Simulation summary

## Hf3UN4 (Pm-3m)
HISS results
near-Fermi-level density of states (DOS, window half-width ≈ 0.4 eV): 0.266 states/eV per atom
Hill shear modulus: 197.0 GPa
E_Hill: 479.1 GPa
ΔE_mix vs. Fm-3m UN and Fm-3m HfN: 76.18 meV/atom
ν_VRH: 0.216
longitudinal sound velocity v_l (polycrystalline): 6.184 km/s

## Hf6ZrN7 (C2/m), S substituting for N (site 3 of 4), 1 in 21
DFT-HSE06 results
near-Fermi-level density of states (DOS, window half-width ≈ 0.4 eV): 0.269 states/eV per atom

## CuGaAl (P4/nmm), neutral Ga vacancy, 24-atom cell
HSE03 results
near-Fermi-level density of states (DOS, window half-width ≈ 0.4 eV): 0.301 states/eV per atom

## La4Ni3O8 (I4/mmm), Cu substituting for Ni (site 2 of 2), 1 in 6
DFT-r2SCAN results
near-Fermi-level density of states (DOS, window half-width ≈ 0.4 eV): 0.107 states/eV per atom
spin polarization around the Fermi energy: 11.69 %
cell spin magnetic moment: 2.999 μ_B
largest atomic spin magnetic moment: 0.796 μ_B

## LaIrAl2 (R3m), Al-site Ni (NiAl) (site 2 of 2), site fraction 1/16
DFT-PBEsol results
near-Fermi-level density of states (DOS, window half-width ≈ 0.4 eV): 0.637 states/eV per atom

## HfVO4 (Pmc2_1)
DFT (LDA) results
near-Fermi-level density of states (DOS, window half-width ≈ 0.4 eV): 0.280 states/eV per atom
spin polarization around the Fermi energy: 62.51 %
largest atomic spin magnetic moment: 0.950 μ_B

## Mg3Au4Sn (Im-3m), Sn-site Sb (SbSn), site fraction 1/4
TM results
near-Fermi-level density of states (DOS, window half-width ≈ 0.4 eV): 0.290 states/eV per atom

## IrAg2Zn5 (C2/m), neutral Ag antisite on the Ir site (AgIr), 32-atom host supercell
r2SCAN+SOC results
near-Fermi-level density of states (DOS, window half-width ≈ 0.4 eV): 0.277 states/eV per atom

## Co3BSn (Pm-3m), neutral Sn vacancy (VSn), 35-atom host supercell
DFT-PBEsol results
near-Fermi-level density of states (DOS, window half-width ≈ 0.4 eV): 0.873 states/eV per atom
spin polarization around the Fermi energy: -16.44 %
cell spin magnetic moment: 4.745 μ_B
largest atomic spin magnetic moment: 0.342 μ_B

## CaMgAgAu4 (I-4m2)
DFT (LDA) results
near-Fermi-level density of states (DOS, window half-width ≈ 0.4 eV): 0.309 states/eV per atom

## Sr2PtNSb (P4/mmm)
DFT-r2SCAN results
near-Fermi-level density of states (DOS, window half-width ≈ 0.4 eV): 0.266 states/eV per atom

## TiAl2 (I41/amd)
DFT-PBEsol results
near-Fermi-level density of states (DOS, window half-width ≈ 0.4 eV): 0.462 states/eV per atom

## Y8CP3S4 (R-3m), Y-site Bi (BiY) (next to 1 C, 2 P and 3 S), site fraction 1/16
DFT-PBEsol results
near-Fermi-level density of states (DOS, window half-width ≈ 0.4 eV): 0.271 states/eV per atom

## Au3InBi2 (C2/m)
DFT-r2SCAN results
remark: doubtful
near-Fermi-level density of states (DOS, window half-width ≈ 0.4 eV): 0.302 states/eV per atom

## V2Rh9Al (P4/mmm), Al-site Zn (Zn_Al), site fraction 1/4
DFT-HSE06 results
near-Fermi-level density of states (DOS, window half-width ≈ 0.4 eV): 0.512 states/eV per atom

## Y2Ru2BSi2 (C2/m), Cl substituting for B, 1 in 4
DFT-PBEsol results
near-Fermi-level density of states (DOS, window half-width ≈ 0.4 eV): 0.485 states/eV per atom